According to ωB97M-V/SMD//B3LYP-D4, the first intermediate in the aqueous oxidation of the Si-Ge bond of SiH(OH)2-GeH3 (a cluster model of SiGe) by H2O2 (3 further explicit waters, etchant at 1 mol/L, multistep oxidation; at this point: adduct) has a Wiberg index of the scissile Si–Ge bond to the leaving group of 0.84, an IAO net charge q(Si) of the central atom of 1.29 e and a leaving-germanium IAO charge of 0.11 e.
At the ωB97M-V/SMD//B3LYP-D4 level, the first transition state in the aqueous oxidation of the Si-Ge bond of Si(OSiH3)3-GeH3 (a cluster model of SiGe under its native oxide) by H2O2 (3 further explicit waters, etchant at 1 mol/L, multistep oxidation; at this point: Si-O forms and 4 H transfers) shows a Wiberg index of the scissile Si–Ge bond to the leaving group of 0.83, an IAO net charge q(Si) of the central atom of 1.53 e, a leaving-germanium IAO charge of 0.14 e and a Si-O WBO (bond being formed) of 0.55.